First-principles data

At the rev-vdW-DF2 level, the reaction Hf(N(CH3)2)(NH2)* + H* → Hf(NH2)* + HN(CH3)2* on Hf/N-terminated HfN(100) (remark: the program warned about an electronic state; the saddle is only one stage's, and another may be higher; DFT didn't follow the whole path) shows a Hf-N distance in the transition state (breaking bond) of 3.78 Å, a N-H distance in the transition state (forming bond) of 1.03 Å, a magnitude of the transition state's imaginary frequency (rigid slab) of 77 cm-1, a net Bader charge on the adsorbate in the transition state of -0.06 e and a zero-point correction to the forward barrier of 0.14 eV.